Simulation summary

We ran r²SCAN+rVV10 on Li₂MgAs₂ (space group R3̄m, rhombohedral) (remark: the crystal is unstable) and found that its energy release (−ΔE) on reactive uptake of O₂ is 10.09 eV per molecule.
When TcAs₄ (space group C2/c, monoclinic) is calculated with HSE, the energy release (−ΔE) on reactive uptake of O₂ is 3.93 eV per molecule and the first-step O₂ uptake by mass is 6.0 %.
We ran r²SCAN+rVV10 on β-InSe and found that its energy release (−ΔE) on reactive uptake of O₂ is 5.63 eV per molecule and its first-step O₂ uptake by mass is 4.1 %.
We ran r²SCAN+rVV10 on TlGaSe₂ (space group C2/c, monoclinic) (remark: the crystal is unstable) and found that its energy release (−ΔE) on reactive uptake of O₂ is 4.81 eV per molecule.
When defect chalcopyrite HgGa2Se4 (space group I-4) is calculated with r²SCAN+rVV10, the energy release (−ΔE) on reactive uptake of O₂ is 4.72 eV per molecule and the first-step O₂ uptake by mass is 7.3 %.
When Ba₂Sb₂Te₅ (space group P2₁, monoclinic) is calculated with HSEsol (remark: the crystal is unstable), the energy release (−ΔE) on reactive uptake of O₂ is 5.06 eV per molecule.
When TlIn₃S₅ (space group C2/m, monoclinic) is calculated with r²SCAN, the energy release (−ΔE) on reactive uptake of O₂ is 3.98 eV per molecule and the first-step O₂ uptake by mass is 18.0 %.
When BaSb2Te4 (space group Pnma) is calculated with HSEsol (remark: the crystal is unstable), the energy release (−ΔE) on reactive uptake of O₂ is 5.24 eV per molecule.